Simulation summary

r2SCAN+rVV10 predicts that a Ti2GaN(0001)/Ru(0001) stack has a work of separation of 5.76 J/m², a shortest distance across of 2.45 Å and a contact potential of -0.217 eV. r2SCAN+rVV10 gives an YCu5(0001)/GaSb(111)B stack, fit 2 (remark: this method failed a lab check: work of separation) a work of separation of 2.22 J/m². r2SCAN+rVV10 predicts that a HfSiS(001)/rhombohedral Al2O3(01-12) stack (remark: this method failed a lab check: work of separation) has a work of separation of 0.994 J/m². r2SCAN+rVV10 predicts that a Mg(0001)/Dy(0001) stack has a work of separation of 1.86 J/m², a shortest distance across of 3.17 Å and a contact potential of 0.531 eV. r2SCAN+rVV10 gives a Pt(110)/HfSiO4(101) stack, fit 2 (remark: this method failed a lab check: work of separation) a work of separation of 1.46 J/m². r2SCAN+rVV10 predicts that Fd-3m TiW(110) [bcc (110)] on P42/mnm MgF2(110) (remark: this method failed a lab check: work of separation) has a work of separation of 1.20 J/m². r2SCAN+rVV10 predicts that an YOF(0001)/BiO2(111) stack has a work of separation of 1.19 J/m², a shortest distance across of 2.28 Å and an interface dipole of -0.535 eV. r2SCAN+rVV10 predicts that a LuS(100)/SrO(100) stack, fit 2 (remark: this method failed a lab check: work of separation) has a work of separation of 0.592 J/m².